Simulation summary

PtZr3S6Se2 (space group R-3m) was studied in PBEsol, where its volume equals 22.2 A^3/atom.

Within SevenNet-0 (machine-learned potential), MoSn3S5Se3 (space group Cm) is found to have a volume of 25.1 A^3/atom.

ScTi5N6 (space group C2/m) (at 4 GPa) was studied in r2SCAN, where its volume equals 9.7 A^3/atom.

Be2STe (space group I-42d) was studied in r2SCAN+rVV10, where its volume equals 18.0 A^3/atom.

HfZr2C2 (space group P3m1) was studied in PBEsol, where its volume equals 15.2 A^3/atom.

Within vdW-DF3-opt1, Sc5Ag4In (space group P4/mmm) (+0.75% biaxial strain in the (001) plane) is found to have a volume of 19.9 A^3/atom.

Ni5Al6 (space group Immm) (+2% biaxial strain in the (001) plane) was studied in EAM (force field), where its volume equals 12.5 A^3/atom.

Within MACE-MPA-0 (machine-learned potential), Hf4PtPd (space group P4/mmm) (-0.75% biaxial strain in the (001) plane) is found to have a volume of 19.4 A^3/atom.